GGA-PBE gives WAg in Pm-3m, #221 (remark: without LO-TO splitting) an ω_max(Γ) of 153 cm^-1. PBE+D3(BJ) gives hexagonal mercury monoxide (biaxially strained by +1.5% in the (0001) plane, cell otherwise fixed) an average nearest-neighbor distance of 2.067 Å, a shortest O nearest-neighbour distance of 2.067 Å and a maximum distance from O to its first-shell neighbors of 2.067 Å. DFT-LDA predicts that GeSiN2O in P21 (+1% biaxial strain in the (100) plane) has a computed direct gap E_g,dir of 3.844 eV. GGA-PBEsol predicts that Cs2LiGaH4F2 in C2/m, #12 ([001] axis strained uniaxially by +2%) (remark: doubtful) has a hole effective mass (harmonic mean over directions) of 0.965 mₑ. GGA-PBEsol predicts that Al7Ga2P3As6 in Cm (-1.5% uniaxial strain along [100]) has a hole effective mass (harmonic mean over directions) of 0.237 mₑ, an elastic strain energy of 1.777 meV per atom and a longitudinal stress in uniaxial tension (+) or compression (−) of -1.689 GPa. revPBE gives HfTiO4 in I-4m2 (at 6 GPa) a mean atomic volume of 12.7 Å3/atom. rev-vdW-DF2 predicts that an ultrathin sheet of Ge2SeS (remark: doubtful: it includes the strain energy of another functional's geometry) has a ΔH_f of -0.19 eV atom⁻¹. PET-OMat-S+D3(BJ) (machine-learned potential) gives Al2NP in R3m, #160 (-1.2% (0001) biaxial strain) a min. optical phonon freq. at Γ (imag. as negative) of 169.5 cm^-1.